- amorphous InGaO_x (In/Ga = 1/2), In atom (bonded to 5 O; 3.99 Å from the defect) at interstitial H (charge -1; as a hydroxyl; nearest metals Ga at 2.4 Å, Ga at 2.5 Å, Ga at 2.5 Å, In at 2.9 Å and Ga at 3.2 Å): r2SCAN (remark: such values missed their lab check, which had only other elements; a learned potential made the glass; metals trap two of the electrons, and in HSE06 such forms are almost never as stable as charge +1) indium-115 quadrupolar coupling C_Q -326 MHz, EFG tensor asymmetry 0.51
- a-In–Ga–Zn–O with cation ratio In:Ga:Zn = 1:2:1, In atom (bonded to 5 O; to 6 O without the defect; 2.20 Å from the defect) at an O vacancy holding two H (charge +2; as one H on metal and a hydroxyl; the missing O was bonded to 2 In, 1 Ga and 1 Zn; nearest metals Zn at 2.0 Å, In at 2.2 Å, In at 2.3 Å, Ga at 2.5 Å and In at 3.4 Å): r2SCAN (remark: such values missed their lab check, which had only other elements; a learned potential made the glass) indium-115 quadrupolar coupling C_Q 220 MHz, EFG tensor asymmetry 0.83